Simulation summary

| Compound | Symmetry | Theory | Result |
|---|---|---|---|
| Y$_2$Ga$_2$Al | Immm | r2SCAN | electric field gradient V$_{zz}$ at Al 0.70 ×10²¹ V/m²; electric field gradient asymmetry η at the aluminum nucleus 0.86; unsigned quadrupole coupling constant (QCC) of Al 2.47 MHz; highest nuclear quadrupole resonance frequency of aluminum 0.667 MHz |
| CuAu$_5$Ga$_4$ | C2/m | r2SCAN | theoretical band-gap energy 0.00 eV |
| AgMnSe$_2$ | Pm | r2SCAN | formation energy from the elements -0.50 eV atom⁻¹ |
| NiSe$_3$O$_9$ | Cc | r2SCAN+U shifted to the HSE06 gap | photon energy at which the direct absorption coefficient reaches 1 μm⁻¹ 4.26 eV; theoretical optical absorption onset relative to E$_g$ 0.09 eV; photon energy at which the direct absorption coefficient reaches 10 μm⁻¹ 4.41 eV; coefficient of direct absorption for 589 nm light 0.00 per μm; limiting efficiency of a 0.5-micrometre-thick solar cell based on the direct absorption spectrum 0.0 % |
| Y5As4Te | C2/m | r2SCAN+rVV10 | density of states at the Fermi level with spin-orbit coupling 0.20 per eV per atom |
| Cs$_3$SrZn$_2$F$_9$ | P$\bar{3}$m1 | r2SCAN | average Cs Bader charge 0.91 e; average Sr Bader charge 1.70 e; average Zn Bader charge 1.51 e; average F Bader charge -0.83 e |
| ZrPd6Ag | P4/mmm | r2SCAN | ε″ (interband, 0.5 eV) 43; ε″ (interband, 0.75 eV) 35; ε″ (interband, 1 eV) 40; ε″ (interband, 1.25 eV) 23; ε″ (interband, 1.5 eV) 18; ε″ (interband, 2 eV) 27 |
| Ca$_2$Ir$_3$GaGe$_4$ | P$\bar{4}$m2 | r2SCAN | density of states at the Fermi level with spin-orbit coupling 0.49 per eV per atom |
| Ti$_{10}$CuSb$_5$ | I422 | r2SCAN | shear modulus μ 69.2 GPa; Young's modulus (Y) 176 GPa; Poisson's coefficient ν 0.27; density ρ 6.68 g/cm^3; B 127 GPa; universal elastic anisotropy index 0.16 |
| Sc$_4$PtAu$_2$Zn | R$\bar{3}$m | r2SCAN | Sc–Au nearest-neighbor distance 2.80 Å; Sc–Pt nearest-neighbor distance 2.80 Å; Sc–Zn nearest-neighbor distance 2.94 Å |
| NbMnNi$_6$ | P4/mmm | r2SCAN | magnetic moment at the Nb site -0.06 μB; magnetic moment at the Mn site 3.76 μB |
| NbNi2Pd3 | Cmmm | r2SCAN | 4d orbital population per Nb atom (occupied states) 4.1; DOS-weighted average of E − E$_F$ over occupied Nb 4d states -3.38 eV; 3d orbital population per Ni atom (occupied states) 8.9; DOS-weighted average of E − E$_F$ over occupied Ni 3d states -1.50 eV; 4d orbital population per Pd atom (occupied states) 9.2; DOS-weighted average of E − E$_F$ over occupied Pd 4d states -3.63 eV |